[LDA] bilayer of GaSe-type Ga2SSe (Se-Ga-Ga-S from the bottom) on ZrS2 in AbC CbbC stacking, bottom-up stacking notation, uppercase anions, strained into a commensurate 1×1 cell (remark: not checked against measurements): energy relative to AbC AccA stacking = 62.91 meV per unit cell, vertical separation between the closest atomic planes of neighboring layers = 3.507 Å, ΔV (top vacuum − bottom vacuum) = 63.5 mV
[HSE06] baddeleyite (ZrO2), Nb dopant on a Zr site, charge 0, spin 1/2, about C1 symmetry, nucleus: Zr with 7 O at 2.04 to 2.28 Å, 3.32 Å from the atom with the most spin (remark: hardly checked against measurements for such a metal; the isotropic part lacks core polarization): ⁹¹Zr dipolar hyperfine term T (A∥ = a_iso + 2T) = -0.41 MHz
[PBEsol ΔSCF on r²SCAN+rVV10 geometries] amorphous HfO2 surface at a coverage of 6.7 F atoms per nm², C atom (bonded to 3 H and C; C-C 1.53 Å) of intact adsorbed Ru(EtCp)2, adsorbate coverage of 0.84 per nm² (remark: its lab check passed, but had no case like this; one small patch, and a learned potential made the glass; the surface is metastable, as it has a lower form): C 1s core ionization energy (relative to the vacuum level of the surface with no adsorbate, calibrated using one experimental peak) = 290.23 eV
[ωB97M-V//ωB97X-D3(BJ)] oxidative addition reaction RhH(PF3)3 + H2 → RhH3(PF3)3 in the gas phase (remark: this method missed its lab check on transition metals' reaction enthalpies): H(products) − H(reactants) at 298 K = -48.5 kJ mol⁻¹, Gibbs free energy of the products relative to the reactants at 100 °C and 1 bar = -0.3 kJ mol⁻¹, Gibbs free energy of the products relative to the reactants at 200 °C and 1 bar = 12.9 kJ mol⁻¹, Gibbs free energy of the products relative to the reactants at 300 °C and 1 bar = 26.2 kJ mol⁻¹, Gibbs free energy of the products relative to the reactants at 400 °C and 1 bar = 39.4 kJ mol⁻¹
[r²SCAN on HSE06 geometries] rutile GeO2 in P42/mnm, Zn dopant on a Ge site, charge 0, spin 1, about Cs symmetry, nucleus: O with 2 Ge at 1.81 to 1.83 Å and 1 Zn at 1.95 Å, 4.04 Å from the atom with the most spin (remark: in a test radical the isotropic part was over 25% off the all-electron value): ¹⁷O Fermi contact term = -12.7 MHz, anisotropic part b of the ¹⁷O hyperfine interaction (A∥ = a_iso + 2b) = -7.91 MHz
[HSE06] rutile TiO2 in P42/mnm, Os on Ti's site, net spin 1 μB at charge +3 and 2 μB at charge +2 (remark: depends on the cell's size; such values missed their lab check): FWHM at 0 K of the luminescence from electron capture by a centre of charge +3 = 0.47 eV
[r²SCAN+rVV10] tetragonal (P42/nmc) HfO2 co-doped with 6.25 at.% Ca and 6.25 at.% W (cation basis), fully relaxed, single Hf28Ca2W2O64 SQS (remark: not checked against measurements; the tetragonal cell is distorted, and is tetragonal only on average): shortest axis of the pseudocubic unit cell = 5.068 Å, intermediate pseudocubic lattice parameter = 5.070 Å, largest of the three pseudocubic cell lengths = 5.230 Å
[HSE06-D3(BJ)//r²SCAN+rVV10] a-SiO2 (4.1 F/nm²), etch step (*O)3SiF + HF(g) + NH3(g) → (*O)2SiF2 + *OH + NH3(g) (HF breaking the Si-O back bond, with NH3 as the proton's relay), 1.45 nm² slab cell, reaction at the Si with starting bonds of 1.56 Å to F and 1.61, 1.62 and 1.64 Å to O, of which the 1.64 Å one is cleaved (remark: not checked against measurements; one patch of a glass that a learned potential made; one site of one small amorphous model; the surface is metastable, as it has a lower form): ΔE_ads of the co-adsorbed reactant pair (negative if favorable) = -1.22 eV, reaction energy ΔEr (free reactants → free products) = -1.19 eV, overall reaction energy at the best site identified (reactants and products both separated) = -1.34 eV, energy of reaction from infinitely separated reactants to surface-bound products prior to desorption = -2.03 eV, energy required to desorb the volatile reaction product = 0.84 eV